Calculated properties

zircon-type hafnium silicate, (P_Si + Y_Hf) complex, charge +1, spin 1/2, about Cs symmetry, nucleus: Hf with 8 O at 2.05 to 2.27 Å, 2.25 Å from the atom with the most spin by HSE06 (remark: the isotropic part lacks core polarization) => smallest-magnitude principal value of the ¹⁷⁷Hf hyperfine tensor -10.2 MHz, intermediate-magnitude principal value of the ¹⁷⁷Hf hyperfine tensor -10.7 MHz, ¹⁷⁷Hf HFC principal value Aii (greatest in magnitude) -12.1 MHz
polar orthorhombic hafnium oxide (Pca21, No. 29), (Sc_Hf + Zr_Hf) complex, charge 0, spin 1/2, about C1 symmetry, nucleus: Hf with 7 O at 2.03 to 2.24 Å, 2.24 Å from the atom with the most spin by HSE06 (remark: the electron may be partly the host's own; the isotropic part lacks core polarization) => smallest-magnitude principal value of the ¹⁷⁷Hf hyperfine tensor -14.9 MHz, intermediate-magnitude principal value of the ¹⁷⁷Hf hyperfine tensor -15.7 MHz, ¹⁷⁷Hf HFC principal value Aii (greatest in magnitude) -16.1 MHz
HZO (Pc, No. 7), (N_O + Y_Zr) complex, polar orthorhombic phase, Hf and Zr in alternate (001) planes, charge +3, spin 1/2, on the O site with 1 Hf and 2 Zr at a mean 2.11 Å, about C1 symmetry, nucleus: Hf with 6 O at 1.98 to 2.24 Å and 1 N at 2.25 Å, 2.25 Å from the atom with the most spin by HSE06 (remark: the isotropic part lacks core polarization) => smallest-magnitude principal value of the ¹⁷⁷Hf hyperfine tensor -3.83 MHz, intermediate-magnitude principal value of the ¹⁷⁷Hf hyperfine tensor -17.8 MHz, ¹⁷⁷Hf HFC principal value Aii (greatest in magnitude) -19.5 MHz